{"compound": "cubic AlSn", "space_group": "Pm-3m", "method": "DFT-r2SCAN", "density of states within about 0.2 eV of the Fermi level [states/eV per atom]": 0.492}
{"compound": "trigonal Ru3Co2", "space_group": "P-3m1", "method": "DFT-PBE", "density of states within about 0.2 eV of the Fermi level [states/eV per atom]": 1.456, "spin polarisation near the Fermi level [%]": -30.65, "largest spin moment on one atom [μB]": 1.036}
{"compound": "orthorhombic SnGe7", "space_group": "Amm2", "system": "uniaxial strain ε = +2% along [100]", "method": "DFT-PBEsol", "density of states within about 0.2 eV of the Fermi level [states/eV per atom]": 0.048, "energy relative to the unstrained cell [meV/atom]": 2.707, "uniaxial stress, positive in tension [GPa]": 1.862}
{"compound": "Ru3C", "space_group": "Cmcm", "system": "at 6 GPa", "method": "LDA (VWN)", "density of states within about 0.2 eV of the Fermi level [states/eV per atom]": 0.923}
{"compound": "orthorhombic TiTaGe2", "space_group": "Pmm2", "method": "DFT-PBEsol", "density of states within about 0.2 eV of the Fermi level [states/eV per atom]": 0.449, "mean Fermi velocity [10⁵ m/s]": 5.755, "shear modulus (Hill average) [GPa]": 68.33, "Young's modulus (Hill average) [GPa]": 179.4, "Poisson's ratio (Hill average)": 0.312, "longitudinal speed of sound in a polycrystal [km/s]": 5.093}
{"compound": "tetragonal K2RuMoO6", "space_group": "P4/mmm", "method": "DFT-PBE", "density of states within about 0.2 eV of the Fermi level [states/eV per atom]": 0.348, "shear modulus (Hill average) [GPa]": 106.4, "Young's modulus (Hill average) [GPa]": 264.3, "elastic constant C11 [GPa]": 347.5, "elastic constant C12 [GPa]": 108.7, "elastic constant C13 [GPa]": 72.12}
{"compound": "MnP-type FeAs", "space_group": "Pnma", "system": "+2.4% isotropic strain within the (010) plane", "method": "WC", "remark": "doubtful", "density of states within about 0.2 eV of the Fermi level [states/eV per atom]": 0.269}
{"compound": "tetragonal Ir5Ge2Si3", "space_group": "P4/mmm", "system": "with the lattice vectors of Co5Ge2Si3", "method": "DFT-PBE", "density of states within about 0.2 eV of the Fermi level [states/eV per atom]": 0.656}
{"compound": "TiNbAlC", "space_group": "P-6m2", "system": "+1.6% biaxial strain in the (0001) plane, other dimensions held", "method": "DFT (LDA)", "density of states within about 0.2 eV of the Fermi level [states/eV per atom]": 0.362, "energy relative to the unstrained cell [meV/atom]": 9.183, "mean in-plane stress, positive in tension [GPa]": 6.514}
{"compound": "KCdWNbO6", "space_group": "F-43m", "method": "DFT (LDA)", "density of states within about 0.2 eV of the Fermi level [states/eV per atom]": 0.267}
{"compound": "monoclinic Pt2Ni2GeSi3", "space_group": "Pm", "method": "AM05", "density of states within about 0.2 eV of the Fermi level [states/eV per atom]": 0.242}
{"compound": "rhombohedral CoI2", "space_group": "R-3m", "system": "external pressure of 3 GPa", "method": "DFT (LDA)", "density of states within about 0.2 eV of the Fermi level [states/eV per atom]": 0.713, "mean Fermi velocity [10⁵ m/s]": 3.161, "spin polarisation near the Fermi level [%]": 74.96, "largest spin moment on one atom [μB]": 0.871}
{"compound": "trigonal HfNbCr2Al2C2", "space_group": "P3m1", "system": "with the lattice vectors of NbMoCr2Al2C2", "method": "DFT (LDA)", "density of states within about 0.2 eV of the Fermi level [states/eV per atom]": 0.478}
{"compound": "B2 MgSc", "space_group": "Pm-3m", "system": "uniaxial strain ε = -2% along [110]", "method": "DFT (LDA)", "density of states within about 0.2 eV of the Fermi level [states/eV per atom]": 1.263, "mean Fermi velocity [10⁵ m/s]": 2.772, "energy relative to the unstrained cell [meV/atom]": 1.208, "uniaxial stress, positive in tension [GPa]": -0.906}
{"compound": "hexagonal HfCl3", "space_group": "P63/mcm", "method": "PBE+D3(BJ)", "remark": "doubtful", "density of states within about 0.2 eV of the Fermi level [states/eV per atom]": 0.369}
{"compound": "rhombohedral TaNb2TiC3", "space_group": "R3m", "method": "DFT-PBE", "density of states within about 0.2 eV of the Fermi level [states/eV per atom]": 0.519}
{"compound": "LaAu", "space_group": "Cmcm", "method": "revTPSS", "density of states within about 0.2 eV of the Fermi level [states/eV per atom]": 0.765, "mean Fermi velocity [10⁵ m/s]": 4.183}
{"compound": "La3Mn3Al2C2", "space_group": "P-4m2", "system": "at 8 GPa", "method": "DFT-PBEsol", "density of states within about 0.2 eV of the Fermi level [states/eV per atom]": 0.770, "spin polarisation near the Fermi level [%]": 12.43, "largest spin moment on one atom [μB]": 2.491}
{"compound": "TiTaCo6", "space_group": "P4/mmm", "system": "+3.6% uniaxial strain along [100]", "method": "RPBE", "density of states within about 0.2 eV of the Fermi level [states/eV per atom]": 1.219, "energy relative to the unstrained cell [meV/atom]": 9.847, "uniaxial stress, positive in tension [GPa]": 7.508}
{"compound": "tetragonal InPd6Au", "space_group": "P4/mmm", "method": "DFT-PBE", "density of states within about 0.2 eV of the Fermi level [states/eV per atom]": 0.912}
{"compound": "ZrTe2", "space_group": "P-3m1", "system": "-0.75% biaxial strain in the (0001) plane", "method": "LDA (VWN)", "density of states within about 0.2 eV of the Fermi level [states/eV per atom]": 0.354, "mean Fermi velocity [10⁵ m/s]": 5.526}
{"compound": "rhombohedral BiRuAl2O6", "space_group": "R3", "method": "DFT-PBEsol", "density of states within about 0.2 eV of the Fermi level [states/eV per atom]": 0.429, "spin polarisation near the Fermi level [%]": -92.12, "largest spin moment on one atom [μB]": 0.736}
{"compound": "monoclinic HfTi3N4", "space_group": "C2/m", "system": "-3% isotropic strain within the (100) plane", "method": "r2SCAN+rVV10", "density of states within about 0.2 eV of the Fermi level [states/eV per atom]": 0.387}
{"compound": "Ga3N2As", "space_group": "P3m1", "system": "-0.5% biaxial strain in the (0001) plane", "method": "DFT (LDA)", "density of states within about 0.2 eV of the Fermi level [states/eV per atom]": 0.115}
{"compound": "CaTiB4C4", "space_group": "P4/m", "system": "-3% biaxial strain in the (001) plane, other dimensions held", "method": "vdW-DF", "density of states within about 0.2 eV of the Fermi level [states/eV per atom]": 0.138}
{"compound": "rhombohedral TaNb2VN4", "space_group": "R3m", "system": "external pressure of 1.5 GPa", "method": "SCAN", "density of states within about 0.2 eV of the Fermi level [states/eV per atom]": 0.587}
{"compound": "orthorhombic WMoNi2", "space_group": "Pmm2", "system": "+0.8% isotropic strain within the (100) plane", "method": "LAK", "density of states within about 0.2 eV of the Fermi level [states/eV per atom]": 0.758, "energy relative to the unstrained cell [meV/atom]": 2.286, "mean in-plane stress, positive in tension [GPa]": 3.297}
{"compound": "rhombohedral Ti3V2N5", "space_group": "R-3m", "system": "external pressure of 5 GPa", "method": "TPSS", "remark": "doubtful", "density of states within about 0.2 eV of the Fermi level [states/eV per atom]": 0.490}
{"compound": "tetragonal CsO2", "space_group": "I4/mmm", "method": "DFT (LDA)", "density of states within about 0.2 eV of the Fermi level [states/eV per atom]": 2.085, "mean Fermi velocity [10⁵ m/s]": 1.086}
{"compound": "monoclinic Pd2Ni2GeSi3", "space_group": "Pm", "system": "applied [010]–[100] shear of +4.5%", "method": "DFT (LDA)", "density of states within about 0.2 eV of the Fermi level [states/eV per atom]": 0.300}
{"compound": "TaTiO4", "space_group": "Cmmm", "method": "DFT-PBEsol", "density of states within about 0.2 eV of the Fermi level [states/eV per atom]": 0.541, "spin polarisation near the Fermi level [%]": 38.23, "largest spin moment on one atom [μB]": 0.396}
{"compound": "tetragonal CaZn2Ga2", "space_group": "P4/nmm", "method": "DFT-PBE", "density of states within about 0.2 eV of the Fermi level [states/eV per atom]": 0.326}